{"formula": "SnGe", "sg": "Imm2", "case": "+1% biaxial strain in the (010) plane", "xc": "PET-OMAD-S (machine-learned potential)", "strain energy E_s [meV per atom]": 1.517, "mean biaxial stress (tension positive) [GPa]": 0.856}
{"formula": "Hg6S3SeTe2", "sg": "P3m1", "xc": "LDA", "remark": "doubtful", "formation enthalpy [eV/atom]": -0.20}
{"formula": "VTaO4", "sg": "P2/m", "xc": "PBEsol+U", "remark": "not the ground state", "total magnetic moment per atom [μB/atom]": 0.00}
{"formula": "zinc blende ZnO", "case": "-1.5% biaxial strain in the (110) plane", "xc": "PBEsol", "strain energy E_s [meV per atom]": 3.690, "mean biaxial stress (tension positive) [GPa]": -3.139}